Simulation summary

[GGA-PBEsol] Nb1 O8 Sc1 Ta1 Y1 [P2, No. 3] (remark: doubtful: the cell and its end members may not have kept one structure): mixing energy relative to YScTa₂O₈ and YScNb₂O₈ in the P2 structure = 1.437 meV atom⁻¹